DFT results

Compound, Case, Method, Remark, Work function Φ at 14.9 nm⁻² [eV], Bader net charge per adsorbed species (mean) at 14.9/nm² [e]
an adlayer of atomic Cl on Al-terminated RuAl(100), 1.07 nm² cell, rev-vdW-DF2, "a forced packing, past saturation", 6.06, -0.75